Computed values

| formula | case | method | remark | thermodynamic transition level ε(+2/+1) relative to the valence band maximum of amorphous InGaZnO4 [eV] | thermodynamic transition level ε(0/-2) relative to the valence band maximum of amorphous InGaZnO4 [eV] |
|---|---|---|---|---|---|
| interstitial O near the interface of amorphous SiO2 on amorphous InGaZnO4 | 1.1 Å into the amorphous InGaZnO4 from interface 2, bonded to 3 In at charge +2, bonded to 1 Ga + 2 Zn at charge -2 | TASK | one site in one model; the glass itself may hold the carrier; the defect moves or rebonds away from this site; not converged with the cell's size; the same calculation in HSE06 missed its lab check | 0.05 | 0.81 |